DFT results

Q: What does GGA-PBEsol give for HfV3O8 (C2/m) (on the lattice of HfNb3O8)?
A: The electronic density of states near the Fermi level (within about 0.4 eV) is 0.584 states/eV per atom, the spin polarization near E_F is 95.48 % and the maximum atom-resolved spin moment is 1.157 μ_B.

Task: estimate the r2SCAN+rVV10 result for La2MgIn9 (P-3m1) (+1.5% (0001) biaxial strain).
Answer: electronic density of states near the Fermi level (within about 0.4 eV) 0.489 states/eV per atom

Q: What does PBE+D3(BJ) give for BaSrO20 (P422) (-1% uniaxial deformation along [110])?
A: The electronic density of states near the Fermi level (within about 0.4 eV) is 0.586 states/eV per atom, the total energy per atom referenced to zero strain is 0.221 meV per atom and the applied uniaxial stress (σ > 0 for tension) is -0.347 GPa.

Task: estimate the LDA result for WSeTe (Pm).
Answer: electronic density of states near the Fermi level (within about 0.4 eV) 0.301 states/eV per atom

Q: What does LAK give for PtSb2 (P31m) (in the PtBi2 lattice)?
A: The electronic density of states near the Fermi level (within about 0.4 eV) is 0.403 states/eV per atom.

Task: estimate the r²SCAN result for Sn2Si4C5Ge (P3m1).
Answer: electronic density of states near the Fermi level (within about 0.4 eV) 0.146 states/eV per atom

Q: What does revPBE give for PbSiGe2 (Cm)?
A: The electronic density of states near the Fermi level (within about 0.4 eV) is 0.179 states/eV per atom.

Task: estimate the LDA result for W3MoS2Te6 (Pm) (-2.4% uniaxial deformation along [100]).
Answer: electronic density of states near the Fermi level (within about 0.4 eV) 0.278 states/eV per atom